Calculations on the reaction MoCl5 → MoCl4* + Cl* at a full inhibitor layer of methanesulfonic acid (bound by MeSO3H + OH* → CH3SO3* + H2O; 3.6 per nm²), less one molecule per cell, on amorphous Al2O3 with 7.2 OH per nm² (1.11 nm² cell) with HSE06-D3(BJ)//r2SCAN+rVV10 (remark: not checked against measurements; one patch of a glass that a learned potential made; the slab has a lower form) yield a reaction energy (from the separated reactants to the adsorbed products) of -1.84 eV. Calculations on cubic AuBiCa (crystal structure from r2SCAN) with PBEsol + Boltzmann transport with a constant mean free path (remark: not checked against measurements; without dispersion, so weakly bound layers or chains may lie too far apart) yield a transverse orbital magnetoresistance Δρ/ρ (averaged over three axes, with field times mean free path at 100 T nm) of 3.9 %, a transverse orbital magnetoresistance Δρ/ρ (averaged over three axes, with field times mean free path at 1000 T nm) of 160 %, a longitudinal orbital magnetoresistance Δρ/ρ (averaged over three axes, with field times mean free path at 100 T nm) of 3.9 % and a longitudinal orbital magnetoresistance Δρ/ρ (averaged over three axes, with field times mean free path at 1000 T nm) of 95 %. With RPBE//rev-vdW-DF2, we obtain for SiHF adsorbed on the Ir(111) surface (remark: the same calculation in rev-vdW-DF2 missed its lab check) a formation energy (against HF(g), SiH4(g) and H2(g)) of -2.36 eV. Calculations on a Hf atom (bonded to 6 O at 2.05 to 2.22 Å; 3.9 Å into the amorphous HfO2 from the SiO2/HfO2 interface nearest the channel's upper face) in a stack of HfO2/SiO2 on Si(001) (model 2) with HSE06 (remark: one small model of the interface) yield an intrinsic-atomic-orbital (IAO) charge of Hf (ground state) of 1.51 e. With LAK on r2SCAN geometries, we obtain for an O atom (bonded to 3 In and 1 Ga; 3.34 Å from the defect) at an O vacancy (charge +2; the missing O was bonded to 3 In and 1 Ga; nearest metals Ga at 2.1 Å, In at 2.3 Å, In at 2.6 Å, In at 2.6 Å and Ga at 3.3 Å) in InGaZnO4 in a low-density amorphous state at 5.53 g/cm³ (remark: such values missed their lab check; a learned potential made the glass; includes a lasting rearrangement of the glass) a quadrupole coupling C_Q of ¹⁷O of -1.94 MHz. Calculations on a free pair of neutral boron and magnesium atoms (lowest electronic state found, relative to the separated-atom limit) with scalar-relativistic CCSD(T) (remark: not checked against measurements) yield an interaction energy (0.3 Å apart) of 692.7 eV, an interaction energy (0.35 Å apart) of 497.9 eV, an interaction energy (0.4 Å apart) of 361.5 eV, an interaction energy (0.45 Å apart) of 265.3 eV, an interaction energy (0.5 Å apart) of 197.3 eV and an interaction energy (0.6 Å apart) of 114.0 eV. With ωB97M-V/SMD//B3LYP-D4, we obtain for the reaction of F⁻ with the GeH(GeH3)2–H cluster model of Ge that breaks the Ge–H bond in water (direct mechanism with no adduct intermediate, 2 additional explicit waters, etchant concentration 1 mol/L) (remark: this method missed its lab check; ωB97M-V's barriers for Ge and SiGe are far above those from measured etch rates) a gas-phase electronic part of the Gibbs energy barrier at 25 °C of 60.8 kJ/mol, a continuum solvation part of the Gibbs energy barrier at 25 °C of 58.7 kJ/mol, a zero-point part of the Gibbs energy barrier at 25 °C of -3.1 kJ/mol, a thermal enthalpy part of the Gibbs energy barrier at 25 °C of 0.7 kJ/mol and an entropic (-TΔS) part of the Gibbs energy barrier at 25 °C of 48.2 kJ/mol. Calculations on gaseous SeMe2⁺ (doublet, cation of: dimethylselenium) with ωB97X-D3(BJ) yield a Se-C distance (center to ligand) of 1.914 Å and a C-Se-C angle of 100 degrees. With r2SCAN + a Boltzmann size-effect model, we obtain for CaCu2Ge2 (I4/mmm) ((100) single crystal, in-plane transport perpendicular to [010], fully diffuse surface scattering (p = 0)) (remark: not checked against measurements; its bulk resistivity comes from a calculation that missed its lab check) a thin-film resistivity at 295 K (5 nm thick) of 14.0 μΩ cm, a thin-film resistivity at 295 K (10 nm thick) of 10.8 μΩ cm and a thin-film resistivity at 295 K (20 nm thick) of 9.06 μΩ cm. With rev-vdW-DF2, we obtain for an ordered monolayer of the thiol C2H6S (R-SH → RS* + ½ H2, R = ethyl) on clean copper (100) surface (5.26 × 10¹⁴ molecules/cm², 2 per cell) (remark: this kind of calculation missed its lab check; without the metal adatoms that real thiolates bind) a monolayer thickness (from the uncoated surface's top atom to the molecules', not counting H) of 3.5 Å. Calculations on the reaction Mo(NtBu)2(NMe2)2 → Mo(NtBu)2(NMe2)* + NMe2* (Mo(NtBu)2(NMe2)2 = bis(tert-butylimido)bis(dimethylamido)molybdenum) on bare Pt(111) (1.07 nm² cell, gas at 10 Pa) with transition-state theory on r2SCAN+rVV10 (remark: this method missed its lab check on sticking probabilities; its electronic state is in doubt; the product can fall back, so it assumes a further step that takes 1 s; the saddle may be that of another motion) yield a log10 of the net rate per site in s⁻¹, ignoring competing reactions (150 °C) of 3.3, a log10 of the net rate per site in s⁻¹, ignoring competing reactions (250 °C) of 2.8, a log10 of the net rate per site in s⁻¹, ignoring competing reactions (350 °C) of 2.5 and a log10 of the net rate per site in s⁻¹, ignoring competing reactions (450 °C) of 2.2. Calculations on the reaction Si2H6(g) → Si2H5* + H* (dissociative adsorption) at two neighbouring rebonded atoms at a step's foot (bare Si and bare Si) on clean Si(001)-2×1 with rebonded SB steps (4.73 nm² cell) with transition-state theory on r2SCAN+rVV10 (remark: this method missed its lab check on barriers; other bonds change too; the steps were kept buckled, though a level form with spins is lower in some methods) yield a log10 of the rate constant of crossing the barrier in s⁻¹ (from the adsorbed state, 400 °C) of 11.0, a log10 of the rate constant of crossing the barrier in s⁻¹ (from the adsorbed state, 600 °C) of 11.2, a log10 of the rate constant of crossing the barrier in s⁻¹ (from the adsorbed state, 800 °C) of 11.4 and a log10 of the rate constant of crossing the barrier in s⁻¹ (from the adsorbed state, 1000 °C) of 11.5. With RPBE ΔSCF on r2SCAN+rVV10 geometries, we obtain for a surface Si atom (bonded to 3 Co and 3 Si, and to Cl of the adsorbate; 0.1 Å below the adsorbate-free surface's top heavy atom) beside reacted SiMe2Cl2 (split into C2H6ClSi (on Co) and Cl (on Co and Si)) on bare CoSi2(111), ending in a Si-Co-Si trilayer (coverage 0.91 per nm²) (remark: its lab check passed, but had no case like this; other products may be lower) a core-level Si 2p3/2 binding energy (from the Fermi level, calibrated to one measured line) of 99.58 eV and a core-level Si 2p3/2 binding-energy shift (relative to the substrate's own line) of 0.08 eV. Calculations on the reaction Si-O + H2 → Si-H + H-O of one molecule with one Si-O bond in porous organosilicate glass (SiCOH) with a CH3:Si ratio of 2:3 (Si27C18O45H54 model) (at a typical Si–O–Si linkage of 133°, breaking bond 1.63 Å, target Si bonded to 3 O and 1 C, leaving O to 2 Si) with rev-vdW-DF2 on r2SCAN+rVV10 geometries (remark: barely checked against measurements; the glass is a bond-switching model; probably about 0.2 eV too low, to judge by coupled cluster on molecules) yield a transition-state energy (relative to the free gas and the empty glass) of 2.63 eV and an activation barrier (from the molecule's lowest state beside the bond) of 2.72 eV. With LDA, we obtain for yttrium-doped tetragonal ZrO2 (space group P42/nmc) with Y on 6.25% of its cation sites and compensating vacancies on 1.56% of its O sites (in-plane lattice fixed to the polar phase's (111) plane at +3% biaxial strain, most stable orientation of this phase, one Zr30Y2O63 special quasirandom structure) (remark: the same calculation in r2SCAN+rVV10 missed its lab check; the tetragonal cell is distorted, and is tetragonal only on average) an energy relative to the monoclinic film of 8.7 meV per formula unit. Calculations on an ordered monolayer of the carboxylic acid C12H24O3 (R-COOH → RCOO* + ½ H2, R = 11-hydroxyundecyl) on bare W(110) with r2SCAN+rVV10 on rev-vdW-DF2 geometries (remark: not checked against measurements; a small difference, which magnifies errors; at one density or more, a carboxylate has bent over, and binds through its carbon too) yield a reaction energy per added molecule (on going from 3.54 to 4.04 per nm², negative if favourable) of -2.2 eV.